RhZn2Al (I4/mmm)
functional: r2SCAN
unscreened plasma energy of free electrons: 5.97 eV
least unscreened plasma energy over polarisations: 4.45 eV
lowest plasmon: 15.94 eV
sunlight absorbed by an opaque piece: 46 %
daylight through a 10 nm film: 32 %
width of hyperbolic range: 0.00 eV